{"formula": "AgZn4Al", "sg": "C2/c, monoclinic", "xc": "r²SCAN", "colour CIELAB (L*)": 89, "colour CIELAB (a*)": 0.00, "colour CIELAB (b*)": -3, "colour CIELAB (C*)": 3}
{"formula": "TlCrO4", "sg": "Pnma", "xc": "r2SCAN shifted to the HSE06 gap", "refractive index at long wavelengths": 2.23, "electronic permittivity": 4.99, "refractive index at 589 nm": 2.37, "birefringence at long wavelengths": 0.047, "birefringence at 589 nm": 0.063, "Abbe number": 11}